Simulation summary

Task: estimate the r²SCAN result for the (0001) surface of trigonal MgNb2O6 (space group P-31m).
Answer: ionization energy 7.34 eV